Computed values

Formula; System; Theory; Remark; Complexation free energy at 25 °C (reactant complex minus separated reactants) [kJ/mol]; First-step Gibbs energy barrier relative to the infinitely separated reactants (Si–O bond making, Si–Ge bond breaking and H transfer, 25 °C) [kJ/mol]; ΔG of the intermediate vs. separated reactants (bond broken, new group bound to the center, 25 °C) [kJ/mol]; ΔG of TS2 vs. separated reactants (H transfer, 25 °C) [kJ/mol]; Free energy of the product complex with respect to the isolated reactants at 25 °C [kJ/mol]
aqueous-phase scission of the silicon–germanium bond in SiH2(OH)-Ge(SiH3)3 (a molecular model for SiGe) by the OH⁻ ion; 3 additional explicit water molecules, 1 M etchant, direct pathway without adduct formation; PBE0-D3(BJ)/SMD//B3LYP-D4; this method missed its lab check; -17.4; 46.4; -54.4; -21.4; -61.2